Calculated properties

Hf2Fe3Sn in P6_3/mmc, #194, neutral missing Sn atom, periodic cell with 36 atoms by r²SCAN => average outward displacement of the defect's nearest neighbors -0.147 Å, displacement d_max of the most displaced host atom 0.151 Å
TaNb2N3 in Imm2, #44, neutral missing Ta atom, periodic cell with 24 atoms by r²SCAN => average outward displacement of the defect's nearest neighbors 0.094 Å, displacement d_max of the most displaced host atom 0.144 Å
ordered In0.8Ga0.2N in Imm2, #44, neutral missing N atom (next to 4 In), periodic cell with 30 atoms by r²SCAN => average outward displacement of the defect's nearest neighbors -0.071 Å, displacement d_max of the most displaced host atom 0.099 Å
K3Ag3Sb2 in R-3m, #166, neutral missing Sb atom, periodic cell with 32 atoms by r²SCAN => average outward displacement of the defect's nearest neighbors 0.059 Å, displacement d_max of the most displaced host atom 0.295 Å
VZn2Ga in P4/mmm, #123, neutral missing vanadium atom, periodic cell with 32 atoms by r²SCAN => average outward displacement of the defect's nearest neighbors -0.038 Å, displacement d_max of the most displaced host atom 0.049 Å
WV3SeTe7 in R3m, neutral V vacancy (site 2 of 3), 36-atom cell by r2SCAN+rVV10 => average outward displacement of the defect's nearest neighbors 0.604 Å, displacement d_max of the most displaced host atom 1.603 Å
Cr5MnSi2 in P-4m2, #115, neutral Cr-on-Si antisite, periodic cell with 32 atoms by r²SCAN => average outward displacement of the defect's nearest neighbors 0.002 Å, displacement d_max of the most displaced host atom 0.018 Å
Ga3Al3PAs5 in Pm, #6, neutral missing As atom (site 5 of 5), periodic cell with 24 atoms by r²SCAN => average outward displacement of the defect's nearest neighbors -0.123 Å, displacement d_max of the most displaced host atom 0.274 Å
Au6AgIn3 in P2_1/m, #11, neutral missing In atom (next to 1 Ag and 8 Au), periodic cell with 40 atoms by GGA-PBEsol => average outward displacement of the defect's nearest neighbors -0.155 Å, displacement d_max of the most displaced host atom 0.915 Å
Zr5Ti5Ge6 in Amm2, neutral Ge-on-Ti antisite (8-fold site), 32-atom cell by r²SCAN => average outward displacement of the defect's nearest neighbors 0.042 Å, displacement d_max of the most displaced host atom 0.124 Å
AgCuSbS4 in Imma, #74, neutral Cu-on-Sb antisite, periodic cell with 28 atoms by r²SCAN => average outward displacement of the defect's nearest neighbors -0.124 Å, displacement d_max of the most displaced host atom 0.183 Å
CdHg2Te3 in Pmm2, #25, neutral missing Hg atom (site 3 of 3), periodic cell with 24 atoms by r²SCAN => average outward displacement of the defect's nearest neighbors -0.230 Å, displacement d_max of the most displaced host atom 0.325 Å